DFT results

h-boron nitride (P63/mmc), (Si_B + Si_B) complex, at the measured lattice, charge +1, spin 1/2, about C1 symmetry, nucleus: B with 3 N at 1.43 to 1.46 Å, 2.63 Å from the atom with the most spin
functional: r2SCAN on HSE06 geometries
nuclear quadrupole coupling constant of ¹¹B: 3.71 MHz
spin density integrated over the atom's Voronoi cell: 0.005 electrons